Computed values

cubic Na3Si17 [Fd-3m] was studied in DFT-r2SCAN, where its ε″ (interband, 3 eV) equals 10 and its ε″ (interband, 5 eV) equals 15.

Within DFT-r2SCAN, hcp Zn is found to have an ε″ (interband, 3 eV) of 13 and an ε″ (interband, 5 eV) of 1.5.

tetragonal Cu3La4O4S4 [I-42m] was studied in DFT-r2SCAN, where its ε″ (interband, 3 eV) equals 0.63 and its ε″ (interband, 5 eV) equals 3.3.

MgFe5 [F-43m] was studied in DFT-r2SCAN, where its ε″ (interband, 3 eV) equals 15 and its ε″ (interband, 5 eV) equals 4.9.

AgAuSb4 [P21/c] was studied in r2SCAN+rVV10, where its ε″ (interband, 0.5 eV) equals 62, its ε″ (interband, 0.75 eV) equals 40, its ε″ (interband, 1 eV) equals 31, its ε″ (interband, 1.25 eV) equals 40, its ε″ (interband, 1.5 eV) equals 42 and its ε″ (interband, 2 eV) equals 29.

Within DFT-r2SCAN, hexagonal GaZnLa [P63/mmc] is found to have an ε″ (interband, 0.5 eV) of 91, an ε″ (interband, 0.75 eV) of 31, an ε″ (interband, 1 eV) of 25, an ε″ (interband, 1.25 eV) of 24, an ε″ (interband, 1.5 eV) of 22 and an ε″ (interband, 2 eV) of 16.

Within DFT-r2SCAN, rhombohedral Al3ZnPd4 [R-3m] is found to have an ε″ (interband, 3 eV) of 4.2 and an ε″ (interband, 5 eV) of 5.3.

tetragonal Cu2TiZrGe4 [P4mm] was studied in DFT-r2SCAN, where its ε″ (interband, 3 eV) equals 18 and its ε″ (interband, 5 eV) equals 11.

tetragonal Au2RhNi [P4mm] was studied in DFT-r2SCAN, where its ε″ (interband, 0.5 eV) equals 98, its ε″ (interband, 0.75 eV) equals 60, its ε″ (interband, 1 eV) equals 58, its ε″ (interband, 1.25 eV) equals 38, its ε″ (interband, 1.5 eV) equals 34 and its ε″ (interband, 2 eV) equals 22.

Within DFT-r2SCAN, tetragonal IrPrP [I41md] is found to have an ε″ (interband, 0.5 eV) of 39, an ε″ (interband, 0.75 eV) of 21, an ε″ (interband, 1 eV) of 25, an ε″ (interband, 1.25 eV) of 24, an ε″ (interband, 1.5 eV) of 20 and an ε″ (interband, 2 eV) of 17.

rhombohedral Sc2N [R-3m] was studied in DFT-r2SCAN, where its ε″ (interband, 0.5 eV) equals 30, its ε″ (interband, 0.75 eV) equals 25, its ε″ (interband, 1 eV) equals 19, its ε″ (interband, 1.25 eV) equals 21, its ε″ (interband, 1.5 eV) equals 13 and its ε″ (interband, 2 eV) equals 6.2.

tetragonal Tc5CrTi4 [P4/mmm] was studied in DFT-r2SCAN, where its ε″ (interband, 0.5 eV) equals 58, its ε″ (interband, 0.75 eV) equals 48, its ε″ (interband, 1 eV) equals 44, its ε″ (interband, 1.25 eV) equals 39, its ε″ (interband, 1.5 eV) equals 34 and its ε″ (interband, 2 eV) equals 23.